DFT results

substitutional Se on Si site 1 of plane 2, with 4 Si nearest neighbors, in sample 14 of an amorphous Ti0.50Si0.50 contact to Si | PET-MAD (a learned potential, unrelaxed) | segregation energy from the bulk -1.09 eV
Se_Ge on the film side of the a-Ti0.50(Si,Ge)0.50/Si0.5Ge0.5 contact (sample 22, site 1, neighbors: 4 Ti + 2 Ge + 1 Si) | r2SCAN (VASP, relaxed) | segregation energy from the bulk -2.42 eV | shift of the electron barrier 0.0502 eV | volume added by the dopant 3.45 Å³
S for Si in the film (site 1, with 2 Ti and 4 Si as neighbours) at a contact of amorphous Ti0.50Si0.50 on Si, wide sample 4 | HSE06 + SOC | segregation energy from the bulk -3.43 eV | shift of the electron barrier 0.0854 eV
Si0.5Ge0.5 contacted by an amorphous Ti0.33(Si,Ge)0.67 film incorporating phosphorus on silicon site 7 (adjacent to 3 Ti, 2 Ge and 1 Si, sample 3) | PET-MAD (a learned potential, unrelaxed) | segregation energy from the bulk -1.04 eV
Ga_Si at the a-Ti0.62(Si,Ge)0.38/Si0.5Ge0.5 contact (sample 1, plane 4, site 1, neighbours: 2 Ge, 2 Si) | HSE06 + SOC | segregation energy from the bulk -0.257 eV | shift of the electron barrier 0.706 eV